r²SCAN+rVV10 run on Br₅CsTh (space group C2/c, #15) finished: mean Bader charge (Cs) = 0.87 e, mean Bader charge (Th) = 2.44 e, mean Bader charge (Br) = -0.66 e
DFT (r2SCAN) run on CaS (space group P63/mmc) finished: mean Bader charge (Ca) = 1.51 e, mean Bader charge (S) = -1.51 e
r²SCAN+U run on CCsO₅Pu (space group P6₃/mmc, #194) finished: mean Bader charge (Cs) = 0.91 e, mean Bader charge (Pu) = 2.53 e, mean Bader charge (C) = 2.35 e, mean Bader charge (O) = -1.16 e
r²SCAN+rVV10 run on AsCl₅Fr₂ (space group I4mm, #107) finished: mean Bader charge (Fr) = 0.89 e, mean Bader charge (As) = 1.33 e, mean Bader charge (Cl) = -0.62 e
DFT (r2SCAN) run on O₃SeSr (space group Pnma, #62) finished: mean Bader charge (Sr) = 1.69 e, mean Bader charge (Se) = 1.99 e, mean Bader charge (O) = -1.23 e
DFT (r2SCAN) run on GeIn₃Na₃O₈ (space group R3̄m, #166) finished: mean Bader charge (Na) = 0.87 e, mean Bader charge (In) = 1.90 e, mean Bader charge (Ge) = 2.43 e, mean Bader charge (O) = -1.34 e
DFT (r2SCAN) run on Nb₂NiS₅ (space group C2/m, #12) finished: mean Bader charge (Ni) = 0.53 e, mean Bader charge (Nb) = 1.76 e, mean Bader charge (S) = -0.81 e
DFT (r2SCAN) run on Ba2Sn3Ge (space group Pmm2) finished: mean Bader charge (Ba) = 1.26 e, mean Bader charge (Sn) = -0.58 e, mean Bader charge (Ge) = -0.79 e
DFT (r2SCAN) run on Au₁₂CrMg₃ (space group P4/mmm, #123) finished: mean Bader charge (Mg) = 1.65 e, mean Bader charge (Cr) = 0.99 e, mean Bader charge (Au) = -0.49 e
r²SCAN+rVV10 run on C₈H₂₀Br₄N₂Pb (space group P2₁/c, #14) finished: mean Bader charge (N) = -1.13 e, mean Bader charge (H) = 0.15 e, mean Bader charge (Pb) = 1.18 e, mean Bader charge (C) = 0.09 e, mean Bader charge (Br) = -0.68 e
r²SCAN+U run on AmFe₂O₉Ra₃ (space group P3̄m1, #164) finished: mean Bader charge (Ra) = 1.62 e, mean Bader charge (Fe) = 1.88 e, mean Bader charge (Am) = 2.41 e, mean Bader charge (O) = -1.23 e
DFT (r2SCAN) run on Ag₅BiO₄ (space group P2₁/c, #14) finished: mean Bader charge (Ag) = 0.50 e, mean Bader charge (Bi) = 1.88 e, mean Bader charge (O) = -1.10 e